PET-OMat-S (machine-learned potential) predicts that W3Ag [P2/m, no. 10] has an average volume per atom of 16.4 Å³/atom.

PBEsol predicts that L12 Fe3Ni (+1% uniaxial strain along [001], other dimensions held) has a mean NN distance of 2.460 Å, a distance from nickel to the closest atom in its first coordination shell of 2.460 Å and a distance from nickel to the furthest atom in its first coordination sphere of 2.473 Å.

PBEsol gives HfZrMo4N6 [C2/m, no. 12] an average volume per atom of 10.6 Å³/atom.

MACE-MPA-0 (machine-learned potential) predicts that Hf3ZrN4 [Pm-3m, no. 221] (remark: without LO-TO splitting) has an ω_max(Γ) of 476 cm^-1.

HSE06 gives LiScCoH5 [P4/nmm, no. 129] (+3% biaxial strain in the (001) plane) (remark: doubtful: the step to a band edge, which was taken from another method's bands, may not hold here) a calculated lowest direct bandgap of 1.207 eV.

MACE-MPA-0+D3(BJ) (machine-learned potential) predicts that Hg3Zn3S5Se [P3m1, no. 156] has an enthalpy of formation of -0.48 eV atom⁻¹.

r2SCAN+D3(BJ) predicts that Y2Bi2Se3Te3 [Cm, no. 8] (-4.5% biaxial strain in the (100) plane) has a calculated band gap of 1.19 eV.

HSEsol predicts that WCrN2 [P3m1] has a net magnetic moment μ of 0.53 μB per atom.